Simulation summary

[r²SCAN with a full core hole] amorphous In-Ga-Zn oxide (In:Ga:Zn = 10:1:1), O atom (neighbours In at 2.09 Å (which has 5 O), In at 2.22 Å (6 O), In at 2.24 Å (6 O), In at 2.25 Å (6 O)), defect-free, quenched sample 5, 1 eV broadening, energy scale calibrated to ZnO's measured peak (remark: not checked against measurements; a learned potential made the glass): oxygen K-edge photoabsorption cross section at peak 1 of 2 = 1.30 Mb, O K-edge absorption cross section at the 2nd of 2 peaks = 0.86 Mb
[LAK with a full core hole on r²SCAN geometries] amorphous Ga-Zn-O with Ga:Zn = 5:1, O atom (neighbours Ga at 1.86 Å (which has 4 O), Ga at 1.87 Å (4 O), Zn at 1.97 Å (4 O); 2.23 Å from the defect) at an O vacancy (charge +2; the missing O was bonded to 2 Ga and 1 Zn; nearest metals Ga at 2.0 Å, Zn at 2.4 Å, Ga at 2.9 Å, Ga at 3.0 Å and Ga at 3.1 Å), smeared by 1 eV, energy axis anchored to the peak position measured for ZnO (remark: not checked against measurements; a learned potential made the glass; includes a lasting rearrangement of the glass): oxygen K-edge photoabsorption cross section at peak 1 of 2 = 1.38 Mb, O K-edge absorption cross section at the 2nd of 2 peaks = 1.04 Mb
[LAK with a full core hole on r²SCAN geometries] amorphous Ga-Zn oxide (Ga:Zn = 2:1), O atom (neighbours Ga at 1.83 Å (which has 4 O), Ga at 1.89 Å (4 O), Ga at 1.91 Å (5 O)), defect-free, quenched sample 7, 1 eV broadening, energy scale calibrated to ZnO's measured peak (remark: not checked against measurements; a learned potential made the glass): oxygen K-edge photoabsorption cross section at peak 1 of 2 = 1.32 Mb, O K-edge absorption cross section at the 2nd of 2 peaks = 0.71 Mb
[r²SCAN with half a core hole] In-Ga-Zn oxide (amorphous, 1:4:1 metal atomic ratio), O atom (neighbours Ga at 1.77 Å (which has 4 O), Zn at 1.89 Å (3 O), Zn at 1.97 Å (4 O); 2.94 Å from the defect) at an O vacancy (charge +2; the missing O was bonded to 3 Ga; nearest metals Ga at 2.3 Å, Ga at 2.3 Å, Ga at 2.9 Å, Zn at 3.0 Å and Ga at 3.0 Å), smeared by 1 eV, energy axis anchored to the peak position measured for ZnO (remark: not checked against measurements; a learned potential made the glass; includes a lasting rearrangement of the glass): oxygen K-edge photoabsorption cross section at peak 1 of 3 = 1.09 Mb, O K-edge absorption cross section at the 2nd of 3 peaks = 1.01 Mb, oxygen K-edge X-ray absorption cross section at peak 3 of 3 = 0.52 Mb
[r²SCAN with half a core hole] amorphous In-Ga-Zn oxide (In:Ga:Zn = 1:3:2), O atom (neighbours Ga at 1.87 Å (which has 4 O), Ga at 1.95 Å (5 O), Zn at 1.96 Å (4 O)), defect-free, quenched sample 6, 1 eV broadening, energy scale calibrated to ZnO's measured peak (remark: not checked against measurements; a learned potential made the glass): oxygen K-edge photoabsorption cross section at peak 1 of 3 = 1.14 Mb, O K-edge absorption cross section at the 2nd of 3 peaks = 1.33 Mb, oxygen K-edge X-ray absorption cross section at peak 3 of 3 = 0.99 Mb
[r²SCAN with a full core hole] amorphous In-Ga oxide (In:Ga = 2:1), O atom (neighbours Ga at 1.94 Å (which has 5 O), Ga at 2.07 Å (5 O), In at 2.08 Å (5 O), In at 2.36 Å (6 O)), defect-free, quenched sample 4, 1 eV broadening, energy scale calibrated to ZnO's measured peak (remark: not checked against measurements; a learned potential made the glass): oxygen K-edge photoabsorption cross section at peak 1 of 3 = 0.97 Mb, O K-edge absorption cross section at the 2nd of 3 peaks = 0.65 Mb, oxygen K-edge X-ray absorption cross section at peak 3 of 3 = 0.86 Mb
[r²SCAN with a full core hole] amorphous In-Ga-Zn oxide (In:Ga:Zn = 2:3:1), O atom (neighbours Ga at 1.84 Å (which has 4 O), Ga at 2.05 Å (5 O), Zn at 2.14 Å (5 O), Zn at 2.34 Å (4 O)), defect-free, quenched sample 3, 1 eV broadening, energy scale calibrated to ZnO's measured peak (remark: not checked against measurements; a learned potential made the glass): oxygen K-edge photoabsorption cross section at peak 1 of 3 = 1.49 Mb, O K-edge absorption cross section at the 2nd of 3 peaks = 0.52 Mb, oxygen K-edge X-ray absorption cross section at peak 3 of 3 = 0.50 Mb
[LAK with a full core hole on r²SCAN geometries] amorphous In-Ga-O with In:Ga = 3:1, O atom (neighbours Ga at 1.97 Å (which has 5 O), Ga at 2.05 Å (6 O), In at 2.33 Å (6 O), In at 2.33 Å (6 O)), no defects, quench #6, broadening = 1 eV, energy calibrated to expt. ZnO peak (remark: not checked against measurements; a learned potential made the glass): oxygen K-edge photoabsorption cross section at peak 1 of 3 = 0.92 Mb, O K-edge absorption cross section at the 2nd of 3 peaks = 0.56 Mb, oxygen K-edge X-ray absorption cross section at peak 3 of 3 = 0.87 Mb